Simulation summary

LuPdGa (Pnma) by r²SCAN → cell volume per atom 18.6 A^3/atom
La₃SbN₂ (P2₁/m) by r²SCAN → cell volume per atom 26.2 A^3/atom
Ti3Nb (Fm-3m) by GGA-PBEsol → cell volume per atom 16.7 A^3/atom
Ag₂CdGeS₄ (I4̄) by r²SCAN → cell volume per atom 23.1 A^3/atom
Rb₂TeSe₄ (C2/m) by r²SCAN+rVV10 → cell volume per atom 31.9 A^3/atom
intermetallic Zr₄NiZn (P4/mmm) by r²SCAN → cell volume per atom 19.4 A^3/atom
intermetallic Fe₅Al₃ (Im3̄m) by r²SCAN → cell volume per atom 12.5 A^3/atom
Ag₂MgSiTe₄ (I4̄) by r²SCAN → cell volume per atom 31.3 A^3/atom